Calculated properties

When the (11-20) surface of LaHfSbO6 (P312) (10.8 Å film) is calculated with r2SCAN, the E_vac − E_CBM is 3.7 eV. We ran r2SCAN on a neutral N vacancy (site 1 of 3) in Sr2CaWN4 (Pmn21) (32-atom cell, from the pure elements) and found that its formation energy is 3.3 eV. We ran MS0 on a trigonal Na6OTe2(10-10) slab (#164) (t_film = 5.9 Å) and found that its IP is 4.7 eV. When stannite Cu2ZnGeSe4 (I-42m) is calculated with r2SCAN, the cell parameter a is 5.582 Å and the lattice parameter c is 11.18 Å. In the lab, it shows a = 5.61, c = 11.047 Å (stannite, 300 K). When monoclinic Ba2ZnAsBi (#11) is calculated with PBEsol, the volume per atom is 35 Å³ per atom. When MgHg4Te5 (R3m) is calculated with PBEsol, the formation energy is -0.3 eV atom⁻¹. We ran r2SCAN on a V_C^{0} center in trigonal KAg3CdC6N6 (#149) (34 atoms per supercell) (remark: doubtful: it relaxed to a cell whose proportions differ from the given one's by over 8%) and found that its computed maximum bandgap in the neighbourhood of the Fermi energy is 1.826 eV and its computed HOMO-LUMO energy gap ΔE_HL is 1.826 eV. When a V_In^{0} center (site 2 of 2) in monoclinic Sc4In2AlN7 (#8) (pure-element reservoirs, 42-atom supercell) is calculated with HSE06 (remark: doubtful: it includes the strain energy of another functional's geometry), the formation energy is 5.9 eV. We ran r2SCAN on La6Te3SeS2 (C2/m) and found that its electronic density of states near the Fermi level (within about 0.4 eV) is 0.492 states/eV per atom. We ran SevenNet-0+D3(BJ) (machine-learned potential) on Ti3Ni4Bi4 (I-42m) and found that its formation energy is -0.3 eV atom⁻¹. When a Ni_Si center in ε-cobalt monosilicide (1/16 substitution) is calculated with PBEsol (remark: doubtful: the moment doesn't fit the electron count, so bands are partly filled on this k-mesh), the computed HOMO-LUMO energy gap ΔE_HL is 0.000 eV. We ran HSE06 on an In_Hg center (site 1 of 4) in monoclinic Cd3Hg4Te7 (#8) (1/8 substitution) and found that its computed maximum bandgap in the neighbourhood of the Fermi energy is 0.398 eV and its computed HOMO-LUMO energy gap ΔE_HL is 0.000 eV.